## LaNbSe4 in C2/c
vdW-DF results
remark: doubtful: it includes the strain energy of another functional's geometry
energy of formation: -1.22 eV per atom